Computed values

When the gas-phase dissociation Ni(OH)(acac)⁻ → Ni(OH)⁻ + acac (acac: acetylacetonato) is calculated with ωB97M-V//ωB97X-D3(BJ) (remark: not checked against measurements; a ground state's spin is unsure), the ΔE of dissociation at 0 K is 4.29 eV.

We ran ωB97M-V//ωB97X-D3(BJ) on the dissociation of AlHCl⁻ into AlH⁻ and Cl in the gas phase (remark: not checked against measurements) and found that its ΔE of dissociation at 0 K is 5.12 eV.

When the gas-phase dissociation SbMe2(NHMe)⁺ → SbMe(NHMe) + CH3⁺ is calculated with ωB97M-V//ωB97X-D3(BJ) (remark: not checked against measurements), the ΔE of dissociation at 0 K is 4.61 eV.

When the gas-phase dissociation ZnMe(OSiH3)⁻ → Zn(OSiH3) + CH3⁻ is calculated with ωB97M-V//ωB97X-D3(BJ) (remark: not checked against measurements), the ΔE of dissociation at 0 K is 3.34 eV.

We ran ωB97M-V//ωB97X-D3(BJ) on the W(CO)2⁺ + NH3 dissociation channel of isolated W(CO)2(NH3)⁺ (remark: not checked against measurements; a ground state's spin is unsure) and found that its ΔE of dissociation at 0 K is 2.36 eV.

When the dissociation of MoF6⁻ into MoF5⁻ and F in the gas phase is calculated with ωB97M-V//ωB97X-D3(BJ) (remark: not checked against measurements), the ΔE of dissociation at 0 K is 4.44 eV.

We ran ωB97M-V//ωB97X-D3(BJ) on the gas-phase dissociation ZnMe(NMe2)⁺ → Zn(NMe2) + CH3⁺ (remark: not checked against measurements; a structure keeps a stray imaginary mode) and found that its ΔE of dissociation at 0 K is 5.67 eV.

When the gas-phase fragmentation of CH2ClI⁺ to I⁺ and neutral CH2Cl is calculated with ωB97M-V//ωB97X-D3(BJ) (remark: not checked against measurements), the ΔE of dissociation at 0 K is 2.68 eV.

When the gas-phase dissociation Ag(NH3)⁻ (in loosely held pieces) → Ag⁻ + NH3 is calculated with ωB97M-V//ωB97X-D3(BJ) (remark: not checked against measurements), the ΔE of dissociation at 0 K is 0.22 eV.

When the gas-phase fragmentation of AsClBr⁺ to Cl⁺ and neutral AsBr is calculated with ωB97M-V//ωB97X-D3(BJ) (remark: not checked against measurements), the ΔE of dissociation at 0 K is 7.62 eV.

We ran ωB97M-V//ωB97X-D3(BJ) on the gas-phase fragmentation of AsO2(OH)⁺ to O⁺ and neutral AsO(OH) (remark: not checked against measurements) and found that its ΔE of dissociation at 0 K is 4.99 eV.

When the gas-phase dissociation GaMe2I⁻ → GaMeI⁻ + CH3 is calculated with ωB97M-V//ωB97X-D3(BJ) (remark: not checked against measurements), the ΔE of dissociation at 0 K is 1.65 eV.

When WI3⁻(g) → WI2(g) + I⁻(g) is calculated with ωB97M-V//ωB97X-D3(BJ) (remark: not checked against measurements), the ΔE of dissociation at 0 K is 2.50 eV.

We ran ωB97M-V//ωB97X-D3(BJ) on the gas-phase dissociation HfCl4(OMe2)⁺ → HfCl4 + Me2O⁺ (remark: not checked against measurements) and found that its ΔE of dissociation at 0 K is 0.69 eV.

We ran ωB97M-V//ωB97X-D3(BJ) on the gas-phase dissociation GeCl3(NMe2)⁺ → GeCl3 + NMe2⁺ (remark: not checked against measurements; a ground state's spin is unsure; the ion is taken intact, though it has a lower isomer) and found that its ΔE of dissociation at 0 K is 3.40 eV.

When the gas-phase dissociation ZrCpCl⁻ → ZrCl + Cp⁻ is calculated with ωB97M-V//ωB97X-D3(BJ) (remark: not checked against measurements; a ground state's spin is unsure), the ΔE of dissociation at 0 K is 3.88 eV.